Calculations on F_i in dimolybdenum carbide in Pbcn, #60 (P_F2 = 1 bar, solid solution only, compounds not considered) with r2SCAN (remark: not checked against measurements) yield a log10 of the solubility in F atoms per host atom (100 °C) of -8.6, a log10 of the solubility in F atoms per host atom (400 °C) of -6.6 and a log10 of the solubility in F atoms per host atom (800 °C) of -5.6.
With r2SCAN, we obtain for F_i in titanium carbide in Fm-3m, #225 (host C forced off its site and replaced there by F, exposed to 1 bar F2 gas, compound formation suppressed) (remark: not checked against measurements; beyond the dilute limit, so only a formal value) a log10 of the solubility in F atoms per host atom (100 °C) of 8.3, a log10 of the solubility in F atoms per host atom (400 °C) of 3.0 and a log10 of the solubility in F atoms per host atom (800 °C) of 0.6.
Calculations on F_i in titanium tantalum nitride TiTaN2 in I41/amd, #141 (P_HF = P_H2 = 1 bar, solid solution only, compounds not considered) with r2SCAN+rVV10 on rescaled r2SCAN geometries (remark: not checked against measurements; the real crystal is probably full of vacancies, unlike this ideal one) yield a log10 of the solubility in F atoms per host atom (100 °C) of -57.4, a log10 of the solubility in F atoms per host atom (400 °C) of -33.8 and a log10 of the solubility in F atoms per host atom (800 °C) of -22.8.
With r2SCAN+rVV10 on rescaled r2SCAN geometries, we obtain for interstitial F in Ti2CN in I41/amd (F takes a site of N and pushes that atom out, under 1 bar each of HF and H2, if no compound forms) (remark: not checked against measurements; the lowest interstitial has a host atom off its site, which may take a high barrier to reach; in the undisturbed crystal it would dissolve less, bind to vacancies much more strongly and perhaps move faster) a log10 of the solubility in F atoms per host atom (100 °C) of -56.1, a log10 of the solubility in F atoms per host atom (400 °C) of -33.0 and a log10 of the solubility in F atoms per host atom (800 °C) of -22.2.
With RPBE on rescaled r2SCAN geometries, we obtain for interstitial F in Ta2C in P-3m1 (under 1 bar each of HF and H2, if no compound forms) (remark: not checked against measurements) a log10 of the solubility in F atoms per host atom (100 °C) of -37.3, a log10 of the solubility in F atoms per host atom (400 °C) of -23.0 and a log10 of the solubility in F atoms per host atom (800 °C) of -16.4.